First-principles data

trigonal Hf3S3Se2Te (P3m1, trigonal), neutral antisite selenium on the tellurium sublattice, 36-atom host supercell, chemical potentials taken from the elemental phases by rVV10 => formation enthalpy -0.83 eV
monoclinic I3InMn (C2/m, monoclinic), (001) surface plane, 10.6 Å thin film by hybrid DFT (HSE06) (remark: not the ground state) => largest local spin magnetic moment μ_spin 4.464 μ_B
orthorhombic BiCoCuIn (Pmc21, orthorhombic), (010) surface plane, 16.4 Å thin film by DFT (PBEsol) => DOS near EF (about ±0.2 eV) 0.803 states/eV per atom
monoclinic Ag2CoY8 (C2/m, monoclinic) by DFT (PBEsol) => calculated E_gap 0.00 eV
tetragonal ordered Cd0.8Hg0.2Te (I-4m2, tetragonal), (100) surface plane, 6.9 Å thin film by DFT (PBEsol) => ionization energy 5.15 eV
tetragonal BeMgP4Sn2 (I-4, tetragonal) by r²SCAN+rVV10 => calculated E_gap 1.47 eV
triclinic As3In6N2P (P1, triclinic), neutral antisite phosphorus on the nitrogen sublattice (site 2 of 2), 24-atom host supercell, chemical potentials taken from the elemental phases by MACE-MPA-0 (machine-learned potential) => formation enthalpy -0.98 eV
tetragonal Ba3Pd4Zn4 (I-42m, tetragonal), gold-on-zinc substitution, substitution level 1/12 by r²SCAN+D3(BJ)-ATM+SOC => DOS near EF (about ±0.4 eV) 0.524 states/eV per atom